Calculated properties

* Ta at the Σ5 (310)[001] symmetric tilt grain boundary in bcc W, W-site substitution, solute areal density 6.3 nm⁻²: PBEsol + Landauer transport (remark: the same calculation in r2SCAN missed its lab check on pure metals' clean boundaries; may not be converged) specific resistance added to the clean boundary's 0.27 fΩ m², specific resistance 1.30 fΩ m², mean electron reflection probability 55.3 %, Landauer conductance per area 0.4248 ×10¹⁵ S/m²
* Mn substituting for Ni at the Σ9 (221)[1-10] symmetric tilt grain boundary in CsCl-type NiAl, 1.35 solute atoms per nm²: LDA + Landauer transport (remark: the same calculation in r2SCAN missed its lab check on pure metals' clean boundaries; a lower structure may exist; what a magnetic solute adds depends strongly on the functional; may not be converged) specific resistance added to the clean boundary's 0.020 fΩ m², specific resistance 1.06 fΩ m², mean electron reflection probability 53.0 %, Landauer conductance per area 0.5015 ×10¹⁵ S/m²
* Co at the Σ5 (310)[001] symmetric tilt grain boundary in fcc Ir, substituting for Ir, 1.07 solute atoms per nm²: LDA + Landauer transport (remark: the same calculation in r2SCAN missed its lab check on pure metals' clean boundaries; the solute hardly binds there; the solute's site lies off the boundary plane; what a magnetic solute adds depends strongly on the functional; the functionals differ on the solute's moment; may not be converged) specific resistance added to the clean boundary's 0.001 fΩ m², specific resistance 0.778 fΩ m², mean electron reflection probability 61.6 %, Landauer conductance per area 0.7926 ×10¹⁵ S/m²
* Ta at the Σ9 (114)[1-10] symmetric tilt grain boundary in fcc Cu, substituting for Cu, 0.92 solute atoms per nm²: PBEsol + Landauer transport (remark: the same calculation in r2SCAN missed its lab check on pure metals' clean boundaries; a lower structure may exist; may not be converged) specific resistance added to the clean boundary's 0.205 fΩ m², specific resistance 0.323 fΩ m², mean electron reflection probability 26.8 %, Landauer conductance per area 0.8308 ×10¹⁵ S/m²
* Sn substituting for Si at the (131) twin boundary in C54 TiSi2, 2.74 solute atoms per nm², with a the shortest axis and c the longest: PBEsol + Landauer transport (remark: the same calculation in r2SCAN missed its lab check on pure metals' clean boundaries; may not be converged) specific resistance added to the clean boundary's -0.21 fΩ m², specific resistance 1.71 fΩ m², mean electron reflection probability 51.6 %, Landauer conductance per area 0.3014 ×10¹⁵ S/m²
* Co at the symmetric Σ9 (114)[1-10] tilt GB in Rh (fcc), Rh-site substitution, solute areal density 0.82 nm⁻²: LDA + Landauer transport (remark: the same calculation in r2SCAN missed its lab check on pure metals' clean boundaries; what a magnetic solute adds depends strongly on the functional; may not be converged) specific resistance added to the clean boundary's 0.010 fΩ m², specific resistance 0.428 fΩ m², mean electron reflection probability 50.2 %, Landauer conductance per area 1.174 ×10¹⁵ S/m²